Q: What does PET-OMAD-S (machine-learned potential) give for Ag2 Mg1 in C2/m, monoclinic?
A: The volume is 17 Å³ per atom.